Calculated properties

Lu2S3 [R-3c, rhombohedral], (0001)-oriented surface, 12.0 Å film by DFT (PBE) => E_vac − E_VBM 7.13 eV
ordered Ga0.75Al0.25N [P3m1, trigonal], (11-20)-oriented surface, 8.0 Å film by DFT (PBEsol) => E_vac − E_VBM 5.83 eV
Al2GaP2As [P3m1, trigonal], (11-20)-oriented surface, 5.9 Å film by DFT (PBE) => E_vac − E_VBM 5.45 eV
MoSSe, freestanding sheet by hybrid DFT (HSE06) (remark: doubtful) => E_vac − E_VBM 5.75 eV